Calculated properties

initially unpassivated platinum (110) surface with chlorine adsorbed to an areal density of 18.4 atoms/nm², removal of one surface atom as PtCl4(g), lateral cell area of 0.87 nm²; rev-vdW-DF2//r²SCAN+rVV10 (remark: not checked against measurements; a rebuilt layer, which a real surface needn't reach; an upper bound); E$_{rem}$, lowest value among the sites found, any ligands sourced from the surface: 3.42 eV
free-standing wz-AlN(11$\bar{2}$0) (bulk space group P6_3mc, thickness of 3 cation layers), unpassivated; r²SCAN+rVV10 (remark: not checked against measurements); effective coordination number in cation layer 1 from the surface, averaged over both faces: 3.0; effective coordination number in cation layer 2 from the surface, averaged over both faces: 4.0
SiH3(NMe2) adsorbed on amorphous Si2N2O with 1.7 NH2, 3.4 OH and 3.4 NH per nm², intact molecule, surface coverage 0.85 nm^-2; RPBE-D3//r²SCAN+rVV10 (remark: not checked against measurements; one small patch, and a learned potential made the glass; the surface is metastable, as it has a lower form); adsorption energy E$_{ads}$ (negative = exothermic): -0.59 eV
cubic Y$_2$O$_3$ in Ia$\bar{3}$, #206, vacancy–H defect pair (Vac$_\text{Y}$–H$_\text{i}$), ground-state structure at each charge state q; hybrid DFT (HSE06) (remark: not checked against measurements); change in defect formation energy at -1.5% volumetric strain under hydrostatic deformation, charge state -2, Fermi level at the VBM: 96 meV; change in defect formation energy at +1.5% volumetric strain under hydrostatic deformation, charge state -2, Fermi level at the VBM: -112 meV; E$_f$(ε) − E$_f$(0) for charge state q = -2 with E$_F$ at the VBM, biaxial strain ε = -2% in the (001) plane, most favorable orientation: -50 meV; E$_f$(ε) − E$_f$(0) for charge state q = -2 with E$_F$ at the VBM, biaxial strain ε = +2% in the (001) plane, most favorable orientation: -368 meV; E$_{form}$(ε = -1%) − E$_{form}$(ε = 0), uniaxial σ ∥ [110], q = -2, E$_F$ = E$_V$, lowest-energy orientation: -40 meV; E$_{form}$(ε = +1%) − E$_{form}$(ε = 0), uniaxial σ ∥ [110], q = -2, E$_F$ = E$_V$, lowest-energy orientation: -71 meV